{"formula": "Se_Ge in the film at the a-Ti0.50(Si,Ge)0.50/Si0.5Ge0.5 interface (wide sample 2, site 16, coordinated by 8 Ti)", "xc": "PET-MAD (a learned potential, unrelaxed)", "ΔE_seg (bulk reference) [eV]": -2.54}
{"formula": "selenium dopant replacing silicon at site 1 of atomic plane 2 (coordinated by 4 Si) at the interface between silicon and amorphous Ti0.50Si0.50, sample 19", "xc": "a tunnelling model on r2SCAN (our DFT code, unrelaxed)", "log10 of the specific contact resistance in Ω cm²": -9.42}
{"formula": "antimony dopant replacing silicon at site 4 of atomic plane 3 (coordinated by 4 Si) at the interface between silicon and amorphous Ti0.62Si0.38, sample 2", "xc": "r2SCAN (VASP, relaxed)", "ΔE_seg (bulk reference) [eV]": -0.64, "ΦBn shift [eV]": -0.120, "ΔV on dopant incorporation [Å^3]": 6.15}
{"formula": "oxygen on a monolayer of Al on Ir on Rh(111) at -2.5% strain", "xc": "PET-MAD (a learned potential)", "adsorption energy ΔE_O at θ = 1/4 ML [eV]": -5.21, "differential O adsorption energy from 1/4 to 1/2 ML [eV]": -5.34, "ΔE_ads(O, 1/2 → 1 ML) [eV]": -5.64, "ν(O–surface) at 1/4 ML coverage [cm^-1]": 514}
{"formula": "silicon atom jump along Si(0)-Si(III)-O at the interface between Si(001) and SiO2 (model A, entry 1, with Si-Si distance 2.39 Å and Si-O-Si angle 118°) under an applied strain of +3.7%", "xc": "DFT-HSE06", "final-state energy relative to the initial state of the hop [eV]": 1.78, "migration barrier [eV]": 2.13}
{"formula": "gallium dopant replacing silicon at site 2 of atomic plane 3 (coordinated by 4 Si) at the interface between silicon and amorphous Ti0.50Si0.50, sample 1", "xc": "PET-MAD (a learned potential, unrelaxed)", "ΔE_seg (bulk reference) [eV]": -0.00981}
{"formula": "Sn for Ge in the film (site 1, with 4 Ni and 2 Si as neighbours) at a contact of amorphous Ni0.50(Si,Ge)0.50 on Si0.5Ge0.5, sample 2", "xc": "DFT-r2SCAN", "ΔV on dopant incorporation [Å^3]": 6.36, "energy retained once the dopant has been removed [eV]": -0.0027, "residual volume change after dopant removal (absolute value) [Å^3]": 0.036}
{"formula": "a Σ17(410) grain boundary in Cu, second form", "xc": "LDA (Quantum ESPRESSO, on a learned potential's structure)", "EGB [J/m2]": 1.39}
{"formula": "insertion of AlH into the H3Ge–PH2 bond", "xc": "OrbMol (a learned potential, on PBE0 structures)", "prereactive complex binding energy [kJ/mol]": 5.18, "E(TS) − E(separated reactants) for insertion [kJ/mol]": 119.07, "net energy change from reactants to products [kJ/mol]": -144.92}
{"formula": "In-for-Si substitution in layer 2 of a-Ti0.50Si0.50/Si interface sample 9 (site 2, NN: 2 Ti + 4 Si)", "xc": "a tunnelling model on r2SCAN (VASP, relaxed, spin orbit: False)", "log10 of the specific contact resistance in Ω cm²": -8.73}
{"formula": "P-for-Si substitution in layer 1 of a-Ti0.50Si0.50/Si interface sample 7 (site 3, NN: 4 Ti + 2 Si)", "xc": "a tunnelling model on r2SCAN (VASP, relaxed)", "log10 of the specific contact resistance in Ω cm²": -9.23}
{"formula": "B for Si in plane 5 (site 2, with 4 Si as neighbours) at a contact of amorphous Ti0.50Si0.50 on Si, sample 1", "xc": "a tunnelling model on r2SCAN (VASP, relaxed, cutoff ev: 450)", "log10 of the specific contact resistance in Ω cm²": -9.34}
{"formula": "Σ3(111) molybdenum grain boundary containing oxygen in interstice 2 and hydrogen in interstice 3", "xc": "PET-MAD (a learned potential)", "mean segregation energy ΔE_seg per point defect [eV]": -1.30, "EGB [J/m2]": -0.615, "excess volume per unit grain boundary area [Å]": 0.504}
{"formula": "Σ3 (111) twin boundary in iridium with phosphorus replacing the host atom at one spacious site per 3 boundary unit cells", "xc": "DFT-r2SCAN", "mean segregation energy ΔE_seg per point defect [eV]": -0.295, "EGB [J/m2]": -0.0749, "excess volume per unit grain boundary area [Å]": 0.715}
{"formula": "O hopping along Si²⁺-NH(for O)-Si⁴⁺ at a Si(001)/SiO2 interface, model B (across 22: Si-O-Si 151°)", "xc": "r2SCAN (VASP, on a learned potential's structure)", "E_f (relative to the atom in c-Si) [eV]": 2.61, "migration barrier [eV]": 1.38}
{"formula": "a Σ5(310) grain boundary in Co, second form, with H in hole 1 and Si in hole 2 and Si in hole 3 and F for its roomy atom", "xc": "DFT-r2SCAN", "mean segregation energy ΔE_seg per point defect [eV]": -0.715, "EGB [J/m2]": -0.617, "excess volume per unit grain boundary area [Å]": 2.32, "resistance-area product [fΩ m²]": 1.863}
{"formula": "S hopping along Sn(for Si³⁺)-Se(for O)-Ge(for Si⁴⁺) at a Si(111)/SiO2 interface, model C (across 34: Si-O-Si 150°)", "xc": "PET-MAD (a learned potential)", "final-state energy relative to the initial state of the hop [eV]": -0.372, "migration barrier [eV]": 0.295}
{"formula": "O/Cr(110) (ε = +1%)", "xc": "PET-MAD (a learned potential)", "remark": "unreliable for Cr and the heavier lanthanides", "adsorption energy ΔE_O at θ = 1/4 ML [eV]": -5.62, "differential O adsorption energy from 1/4 to 1/2 ML [eV]": -4.75, "ΔE_ads(O, 1/2 → 1 ML) [eV]": -4.03, "ν(O–surface) at 1/4 ML coverage [cm^-1]": 522}
{"formula": "(11-22) GB in ruthenium missing its loosely packed atom", "xc": "DFT-r2SCAN", "mean segregation energy ΔE_seg per point defect [eV]": -0.224, "EGB [J/m2]": 2.53, "excess volume per unit grain boundary area [Å]": 0.578, "resistance-area product [fΩ m²]": 0.6335}
{"formula": "second variant of the (10-14) ruthenium grain boundary with the host atom at the small-volume site replaced by carbon", "xc": "PET-MAD (a learned potential)", "mean segregation energy ΔE_seg per point defect [eV]": -0.852, "EGB [J/m2]": 1.10, "excess volume per unit grain boundary area [Å]": 0.332}
{"formula": "O* on Re(0001)", "xc": "HSE06 (VASP, free layers: 2, layers: 4)", "adsorption energy ΔE_O at θ = 1/4 ML [eV]": -3.62, "differential O adsorption energy from 1/4 to 1/2 ML [eV]": -3.48, "ΔE_ads(O, 1/2 → 1 ML) [eV]": -2.94, "work function at 1/4 ML relative to the clean surface [eV]": 0.011}
{"formula": "wide sample 6 of the contact of amorphous Ti0.50(Si,Ge)0.50 on Si0.5Ge0.5 with Ge replaced by Sb at plane 4, site 6 (2 Ge and 2 Si neighbours)", "xc": "HSE06 + spin-orbit coupling", "ΔE_seg (bulk reference) [eV]": -0.852, "ΦBn shift [eV]": -0.508}
{"formula": "the insertion of GeH2 into H3Si-SiH3", "xc": "OrbMol (a learned potential, on PBE0 structures)", "E(TS) − E(separated reactants) for insertion [kJ/mol]": 6.96, "net energy change from reactants to products [kJ/mol]": -183.18, "ΔEST of the inserting species [kJ/mol]": 78.11}
{"formula": "oxygen on Pt(111), after 1000 L of O2 at 350 K", "xc": "kinetic Monte Carlo on r2SCAN (our DFT code)", "oxygen coverage [ML]": 0.23}